Calculated properties

Crystal & Space group & Case & Theory & Result \\
\hline
fluorite-type SrBr₂ & - & - & DFT-r2SCAN & net magnetization 0.0 μ_B/atom \\
CrTiO₄ & I4₁/a & - & r2SCAN+U & E_f -2.6 eV/atom \\
NaB₂CN & Pmmn & - & DFT-r2SCAN & density 2.16 g/cm³; E_compound − E_competing phases 24 meV atom⁻¹; cohesion energy 5.82 eV/atom \\
Tl₂CdSnSe₄ & Cmcm & - & r2SCAN+rVV10 & E_f -0.6 eV/atom \\
CoAl₂ & Fm3̄m & - & DFT-r2SCAN & E_f -0.2 eV/atom \\
TiMn2Si6 & C222 & no spin & DFT-r2SCAN & K0 191 GPa \\
MnTcO₃ & R3̄ & - & DFT-HSE06 & E_f -1.7 eV/atom \\
BaCuAs & P6̄m2 & - & DFT-r2SCAN & E_f -0.9 eV/atom \\